Simulation summary

[PBEsol] A15 V₃Si, (211)-oriented surface: surface energy per unit area = 2.73 J/m2
[r2SCAN+rVV10] K2SeS2 in Cmc21, (111) surface: surface energy per unit area = 0.34 J/m2
[r2SCAN+rVV10] Cu₂GeTeS₂ in No. 9, (010)-oriented surface: surface energy per unit area = 0.47 J/m2
[PBEsol] AlTiHf in No. 194, (101̄0)-oriented surface: surface energy per unit area = 2.09 J/m2
[r2SCAN] TaNb in Cmmm, (010) surface: surface energy per unit area = 2.38 J/m2
[r2SCAN] CaGe₃Se₄ in No. 6, (001)-oriented surface (remark: may be polar): surface energy per unit area = 0.19 J/m2
[r2SCAN] Ag₃MgSc₄ in No. 47, (001)-oriented surface: surface energy per unit area = 1.20 J/m2
[r2SCAN] Ba₄SbCl₅ in No. 71, (001)-oriented surface: surface energy per unit area = 0.23 J/m2
[PBEsol] AlSc₃N₂ in No. 194, (101̄0)-oriented surface: surface energy per unit area = 1.45 J/m2
[r2SCAN+rVV10] Ge₃TeSe₂ in No. 156, (112̄0)-oriented surface: surface energy per unit area = 0.40 J/m2
[r2SCAN] Ba2Cd3Bi4 in Cmce, (001) surface: surface energy per unit area = 0.39 J/m2
[r2SCAN] RuCaO₃ in No. 62, (121)-oriented surface: surface energy per unit area = 1.43 J/m2
[r2SCAN] Sn₂BeMgP₄ in No. 82, (110)-oriented surface: surface energy per unit area = 0.86 J/m2
[r2SCAN] Ni₇Fe in No. 225, (331)-oriented surface: surface energy per unit area = 2.49 J/m2
[r2SCAN] Sc₅S₆ in No. 12, (131)-oriented surface: surface energy per unit area = 0.62 J/m2
[PBEsol] Hf2RuAl3 in P63/mmc, (21-30) surface: surface energy per unit area = 2.05 J/m2
[r2SCAN+rVV10] WRu3 in P63/mmc, (20-21) surface: surface energy per unit area = 3.41 J/m2
[r2SCAN] wolframite-type ScTaO4 in P2/c, (11-1) surface: surface energy per unit area = 1.15 J/m2
[r2SCAN+rVV10] Sn₂ZnBeAs₄ in No. 82, (102)-oriented surface: surface energy per unit area = 0.92 J/m2
[r2SCAN] Al₃Pt₄La₂ in No. 64, (101)-oriented surface: surface energy per unit area = 1.21 J/m2
[r2SCAN] In₂C₃N₆ in No. 167, (022̄1)-oriented surface: surface energy per unit area = 0.63 J/m2
[r2SCAN] Ti3Al2 in I4/mmm, (001) surface: surface energy per unit area = 2.08 J/m2
[r2SCAN] BaCu2GeS4 in P3121, (10-12) surface: surface energy per unit area = 0.54 J/m2
[r2SCAN] AlRh₄Mg₃ in No. 229, (100)-oriented surface: surface energy per unit area = 2.04 J/m2